Simulation summary

Compound & Space group & System & Functional & Remark & Result \\
\hline
GePb₅C₅Sn & Pmm2 & - & GGA-PBEsol & doubtful & RI at 589 nm 3.438 \\
PbGe₂Si₅ & Pmm2 & at 2 GPa & r2SCAN+rVV10 & doubtful: the k-mesh, or the interpolation on it, may be too coarse & RI at 589 nm 4.686 \\
Rb2GeClBr3 & Immm & on the lattice of Cs2GeClBr3 & GGA-PBEsol & - & RI at 589 nm 2.281; RI at 193 nm 1.705; k at 193 nm 0.570 \\
As₂Ir₂O₇ & Fd3̄m & - & GGA-PBEsol & doubtful: two programs disagree under PBEsol & RI at 589 nm 2.114; k at 193 nm 1.929 \\